Calculated properties

GaAl2NP2 (No. 119), (1 0 0) face, film 5.5 angstroms in thickness by HSE06@PBE -> calculated electronic band gap 0.93 eV
Ge by HSE06 -> calculated electronic band gap 0.26 eV
LiBiCl4 (No. 12) by LDA (VWN) -> calculated electronic band gap 2.65 eV
InGaAlAs3 (No. 156), (11-20) face, film 8.3 angstroms in thickness by HSE06@PBE -> calculated electronic band gap 1.78 eV
ordered Ge0.5Si0.5O2 (No. 7), (0 1 0) face, film 14.1 angstroms in thickness by PBE0@PBE -> calculated electronic band gap 5.66 eV
CaHF (No. 216), (1 1 0) face, film 7.6 angstroms in thickness by PBE -> calculated electronic band gap 3.95 eV
TaNi3 (Pmmn), (001) surface, 4.5 Å film by r2SCAN -> calculated electronic band gap 0.00 eV
CaMgSi, (11-20) film, film thickness ~9 Å, plane indexed on the ordered lattice, Ag replacing the outermost Mg atoms by PBE -> calculated electronic band gap 0.00 eV
Ta2O5 (Cmmm), (010) surface, 6.5 Å film by HSE06@PBE -> calculated electronic band gap 3.79 eV [observed: bulk Ta2O5 (phase not stated): band gap = 4.0 eV (approximate)]
NbTi (No. 65) by PBEsol -> calculated electronic band gap 0.00 eV
sinoite (Si2N2O), (0 1 0) face, film 11.0 angstroms in thickness by HSE06@PBE -> calculated electronic band gap 4.63 eV
ordered MgSe0.5S0.5 (No. 123) by HSE06 -> calculated electronic band gap 3.02 eV